Crystal, Symmetry, Functional, Result, observed
ZrSiS (zirconium silicon sulfide), No. 129, r2SCAN+rVV10, crystal density 4.94 g/cc; energy relative to competing phases -118 meV/atom; cohesive energy per atom 6.02 eV atom⁻¹; Fermi-level density of states 0.12 per eV per atom, "density 4.91 g/cm³ (tetragonal, directly measured density)"
Ca₅Pb₂HgBr₁₆, No. 8, HSEsol, net spin moment 0.0 μ_B/atom, -